formula	case	theory	remark	result
α-quartz SiO₂	Liᵢ-Va_Si complex, charge -2, spin 1/2, about C1 symmetry, nucleus: O with 1 Si at 1.59 Å and 1 Li at 1.86 Å, 2.32 Å from the atom with the most spin	r²SCAN on HSE06 geometries	HSE06, which gave the structure, may spread the hole too far	electric quadrupole interaction constant eQV_zz/h of O-17 -6.13 MHz; atomic spin population (Voronoi partitioning) 0.356 electrons
monoclinic HfO₂	Nᵢ-F_O complex, charge +1, spin 1/2, on the O site with 3 Hf at a mean 2.08 Å, about C1 symmetry, nucleus: O with 3 Hf at 2.04 to 2.14 Å, 2.5 Å from the atom with the most spin	hybrid DFT (HSE06)	this charge is never the stable one; the sign means little, as η is near 1	electric quadrupole interaction constant eQV_zz/h of O-17 0.91 MHz; ηQ 0.93